Task: estimate the PBEsol result for IrNaS$_2$ in R-3m (remark: doubtful).
Answer: orientationally averaged electronic relative permittivity ε$_r$,∞ 10.14 and direction-averaged n(0) 3.185

Q: What does PBEsol give for MgZn2Cd2Te5 in P1 (remark: doubtful)?
A: The orientationally averaged electronic relative permittivity ε$_r$,∞ is 8.153 and the direction-averaged n(0) is 2.855.

Task: estimate the PBEsol result for CdZnSe$_2$ in Cm (1 GPa) (remark: doubtful).
Answer: orientationally averaged electronic relative permittivity ε$_r$,∞ 7.756 and direction-averaged n(0) 2.785

Task: estimate the PBEsol result for BeMg$_3$H$_4$F$_4$ in C2.
Answer: orientationally averaged electronic relative permittivity ε$_r$,∞ 1.839 and direction-averaged n(0) 1.356

Task: estimate the r²SCAN+D3(BJ)-ATM result for Sn$_2$Na$_2$O$_5$ in C2/m.
Answer: orientationally averaged electronic relative permittivity ε$_r$,∞ 3.154 and direction-averaged n(0) 1.776

Task: estimate the PBEsol result for HgZnO$_2$ in C2/c (biaxial ε$_∥$ = -1.5%, (001) plane) (remark: doubtful).
Answer: orientationally averaged electronic relative permittivity ε$_r$,∞ 7.155 and direction-averaged n(0) 2.675

Q: What does PBEsol give for Ba5Sb2P2 in Cc (remark: doubtful)?
A: The orientationally averaged electronic relative permittivity ε$_r$,∞ is 11.25 and the direction-averaged n(0) is 3.353.

Q: What does r²SCAN+D3(BJ)-ATM give for TiO2(B) in C2/m?
A: The orientationally averaged electronic relative permittivity ε$_r$,∞ is 5.533 and the direction-averaged n(0) is 2.352.
In experiments on TiO2 (phase not stated), the refractive index is 2.7. In experiments on TiO2 (rutile, P42/mnm), the electronic permittivity is 7 (single crystal, direction not clearly stated).

Q: What does PBEsol give for K$_4$Br$_3$Cl in Imm2?
A: The orientationally averaged electronic relative permittivity ε$_r$,∞ is 2.188 and the direction-averaged n(0) is 1.479.

Task: estimate the r²SCAN result for Cs2AgBiCl6 double perovskite in Fm-3m (-1.6% biaxial strain in the (001) plane).
Answer: orientationally averaged electronic relative permittivity ε$_r$,∞ 3.837, direction-averaged n(0) 1.959 and birefringence Δn (n$_e$ − n$_o$) -0.037

Q: What does r²SCAN+D4 give for GaHg$_2$CsSe$_4$ in I222?
A: The orientationally averaged electronic relative permittivity ε$_r$,∞ is 5.230 and the direction-averaged n(0) is 2.287.

Q: What does PBEsol give for RbBaAs in F-43m (remark: doubtful)?
A: The orientationally averaged electronic relative permittivity ε$_r$,∞ is 6.519 and the direction-averaged n(0) is 2.553.

Task: estimate the SOGGA result for Na$_5$PS in P4/mmm (remark: doubtful).
Answer: orientationally averaged electronic relative permittivity ε$_r$,∞ 6.336 and direction-averaged n(0) 2.517

Q: What does PBEsol give for GaPbCsCl$_6$ in P312 (lattice fixed to that of CsPbInCl$_6$)?
A: The orientationally averaged electronic relative permittivity ε$_r$,∞ is 2.886, the direction-averaged n(0) is 1.699 and the birefringence Δn (n$_e$ − n$_o$) is -0.194.

Q: What does r²SCAN give for TaTiLaO$_6$ in P-31c?
A: The orientationally averaged electronic relative permittivity ε$_r$,∞ is 4.544, the direction-averaged n(0) is 2.132 and the birefringence Δn (n$_e$ − n$_o$) is -0.209.

Q: What does PBEsol give for AgYCaSrSe$_4$ in P2/m (biaxial ε$_∥$ = +0.8%, (001) plane) (remark: doubtful)?
A: The orientationally averaged electronic relative permittivity ε$_r$,∞ is 7.272 and the direction-averaged n(0) is 2.697.

Q: What does PBEsol give for ZnCaSrTe$_3$ in Cmcm?
A: The orientationally averaged electronic relative permittivity ε$_r$,∞ is 7.691 and the direction-averaged n(0) is 2.773.

Task: estimate the r²SCAN+D3(BJ)-ATM result for HfZr2SiO8 in I-42m (at 20 GPa).
Answer: orientationally averaged electronic relative permittivity ε$_r$,∞ 4.511, direction-averaged n(0) 2.124 and birefringence Δn (n$_e$ − n$_o$) -0.063

Q: What does PBEsol give for Cd$_3$Mg$_2$S$_2$Te$_3$ in Imm2 (remark: doubtful)?
A: The orientationally averaged electronic relative permittivity ε$_r$,∞ is 6.729 and the direction-averaged n(0) is 2.594.

Q: What does PBEsol give for HfSi2C3 in P3m1 (remark: doubtful)?
A: The orientationally averaged electronic relative permittivity ε$_r$,∞ is 11.57 and the direction-averaged n(0) is 3.401.

Q: What does PBEsol give for CsYIn2Cl6 in R3?
A: The orientationally averaged electronic relative permittivity ε$_r$,∞ is 3.383, the direction-averaged n(0) is 1.839 and the birefringence Δn (n$_e$ − n$_o$) is -0.034.

Q: What does HLE16 give for SrCs$_2$Cl$_4$ in I4/mmm?
A: The orientationally averaged electronic relative permittivity ε$_r$,∞ is 2.043, the direction-averaged n(0) is 1.429 and the birefringence Δn (n$_e$ − n$_o$) is 0.015.

Task: estimate the PBEsol result for BiRb$_3$Se$_4$ in I-43m (remark: doubtful).
Answer: orientationally averaged electronic relative permittivity ε$_r$,∞ 6.234 and direction-averaged n(0) 2.497

Task: estimate the LDA result for RbCN in Pmmn (lattice fixed to that of KCN).
Answer: orientationally averaged electronic relative permittivity ε$_r$,∞ 2.419 and direction-averaged n(0) 1.555

Q: What does LDA give for Bi$_2$ScNaO$_6$ in R3 (remark: doubtful)?
A: The orientationally averaged electronic relative permittivity ε$_r$,∞ is 6.537 and the direction-averaged n(0) is 2.557.

Q: What does LDA give for CdMg$_2$CaO$_4$ in Cmmm?
A: The orientationally averaged electronic relative permittivity ε$_r$,∞ is 4.046 and the direction-averaged n(0) is 2.011.

Q: What does PBEsol give for chalcopyrite CuBS$_2$?
A: The orientationally averaged electronic relative permittivity ε$_r$,∞ is 8.666 and the direction-averaged n(0) is 2.944.

Task: estimate the r²SCAN result for LiAgS in Cmme.
Answer: orientationally averaged electronic relative permittivity ε$_r$,∞ 5.228 and direction-averaged n(0) 2.286

Task: estimate the r²SCAN+D3(BJ)-ATM result for Rb$_4$HCl$_3$ in Cmmm (6 GPa).
Answer: orientationally averaged electronic relative permittivity ε$_r$,∞ 2.565 and direction-averaged n(0) 1.601

Task: estimate the r²SCAN result for Rb$_2$CsSbF$_6$ in R3.
Answer: orientationally averaged electronic relative permittivity ε$_r$,∞ 2.274, direction-averaged n(0) 1.508 and birefringence Δn (n$_e$ − n$_o$) -0.024

Task: estimate the r²SCAN result for RbAg2H2F in I4/mmm (remark: doubtful: two programs disagree under PBEsol).
Answer: orientationally averaged electronic relative permittivity ε$_r$,∞ 5.992 and direction-averaged n(0) 2.448

Q: What does PBEsol give for Cs2NaLiTeSe in I212121?
A: The orientationally averaged electronic relative permittivity ε$_r$,∞ is 4.490 and the direction-averaged n(0) is 2.119.